{"formula": "PtB2S4O16", "sg": "P-1", "xc": "r2SCAN+rVV10", "bulk modulus [GPa]": 28}